Simulation summary

compound & case & theory & remark & result \\
\hline
Hf(NEt2)4 adsorbed on bare Cu2O(111) & adsorbed without dissociation, 0.81/nm² & r2SCAN+rVV10 & - & shortest bond from adsorbate Hf to surface O 2.21 Å; shortest bond from adsorbate N to surface Cu 1.96 Å; shortest bond from adsorbate H to surface Cu 1.68 Å; largest change in Hf-N bond length on adsorption 0.247 Å; largest change in C-H bond length on adsorption 0.081 Å; largest change in C-N bond length on adsorption 0.036 Å \\
Hf(OMe)4 adsorbed on amorphous SiO2 with 4.1 OH per nm² & adsorbed without dissociation, 0.69/nm² & r2SCAN+rVV10 & one small patch, and a learned potential made the glass; the surface is metastable, as it has a lower form & shortest bond from adsorbate Hf to surface O 2.35 Å; shortest bond from adsorbate O to surface Si 1.88 Å; shortest hydrogen bond (O-H···O, from the surface's H to the acceptor) 1.76 Å; largest change in Hf-O bond length on adsorption 0.184 Å; largest change in C-O bond length on adsorption 0.040 Å \\